DFT results

1. Ti2HfN3 in No. 71: MS-B86bl volume 10 Å³/atom